Calculations on a Ge dangling bond (backed by three Ge) near the interface of nitrided GeO2 on Ge(001) (0.9 Å into the Ge from interface 2, total charge 0, reaction: Ge• + H2 → Ge-H + H) with HISS (remark: one path at one site in one model; not checked against measurements) yield a reaction energy from separated reactants to separated products of 1.53 eV.